Computed values

Co1 Hg2 Mg1 O4 in No. 8 by HSEsol => largest spin moment on one atom 2.437 μB
Nb1 O8 Ti3 in No. 12, biaxially strained by +2.4% in the (001) plane by DFT-PBE => largest spin moment on one atom 0.210 μB, energy relative to the unstrained cell 11.02 meV/atom, mean in-plane stress, positive in tension 6.985 GPa
LaGdO3 in P3m1 by LDA (VWN) => largest spin moment on one atom 6.885 μB
Cd1 Fe1 Mg6 O8 in No. 123, biaxially strained by -0.5% in the (001) plane by DFT-PBE => largest spin moment on one atom 3.543 μB, energy relative to the unstrained cell 0.535 meV/atom, mean in-plane stress, positive in tension -1.075 GPa